Computed values

Compound	Space group	Case	Functional	Theoretical band-gap energy [eV]	measured
BaVSn2F8	P-1	(010) surface, 11.0 Å film	HISS	3.1	-
(110)-oriented intermetallic Ca2LaIr surface	Pnma	8.9-Å-thick slab	HSE06	0.0	-
(100)-oriented Li2RaGeSe4 surface	I-42m	10.5-Å-thick slab	HSE06	2.7	-
magnesium titanium oxide MgTi4O8	F-43m	(001) surface, 8.4-Å-thick slab	HSE06	0.0	-
Ca2Cu3InSn4	P-4m2	-	r2SCAN	0.0	-
Lu2Te3 (lutetium(III) telluride)	Fddd	(001) surface, 18.9-Å-thick slab	HSE06	1.5	-
(10-10)-oriented intermetallic Co3AuSn2 surface	P-3m1	3.7-Å-thick slab	r2SCAN	0.0	-
LaLuO3 (lanthanum lutetium oxide)	P63/mmc	(11-20) surface, 7.6-Å-thick slab	TM	2.5	bulk LaLuO3 (perovskite, Pnma): optical gap = 5.6 eV